ZrTaS$_4$ (P2/m, #10) / r²SCAN+rVV10 / net magnetic moment μ 0.00 μ_B/atom
ZrIr3B4 (P63/m) / DFT (r2SCAN) / net magnetic moment μ 0.00 μ_B/atom
ErMgGa (P$\bar{6}$2m, #189) / DFT (r2SCAN) (remark: 4f moments left out) / net magnetic moment μ 0.00 μ_B/atom
SrLaIr (F$\bar{4}$3m, #216) / DFT-PBE / net magnetic moment μ 0.00 μ_B/atom
BaPtGa (P2$_1$3, #198) / r²SCAN+rVV10 / net magnetic moment μ 0.00 μ_B/atom
CaBe2Ge2-type BaPt$_2$As$_2$ / DFT (r2SCAN) / net magnetic moment μ 0.00 μ_B/atom
K$_4$Na$_6$Ba$_2$O$_7$ (P$\bar{3}$m1, #164) / DFT (r2SCAN) / net magnetic moment μ 0.00 μ_B/atom
LiSrPt (P6$_3$/mmc, #194) / DFT-PBE / net magnetic moment μ 0.00 μ_B/atom
B2PN (P3m1) / DFT (r2SCAN) / net magnetic moment μ 0.00 μ_B/atom
YInSe$_2$ (R$\bar{3}$m, #166) / DFT (r2SCAN) / net magnetic moment μ 0.00 μ_B/atom
lautite (CuAsS) (Pnma, #62) / r²SCAN+rVV10 / net magnetic moment μ 0.00 μ_B/atom
CaNH (Pnma, #62) / DFT (r2SCAN) / net magnetic moment μ 0.00 μ_B/atom